Simulation summary

GGA-PBEsol predicts that monoclinic Ge₃Si₅ in Cm (uniaxially strained by +3% along [100], zero transverse strain) has an energy relative to the unstrained structure of 9.590 meV atom⁻¹ and a tension-positive uniaxial stress of 4.917 GPa.

GGA-PBEsol predicts that orthorhombic SnIn₂CuAu₄ in Pmm2 has a theoretical VBM–CBM gap of 0.0 eV.

GGA-PBEsol predicts that trigonal SnSi₃O₈ in P3m1 has a mh* (harmonic average over directions) of 2.146 m_0.

PET-OMat-S (machine-learned potential) predicts that tetragonal SnLiKN₂ in P4̄m2 has a c44 of 6.10 GPa and a νH of 0.320.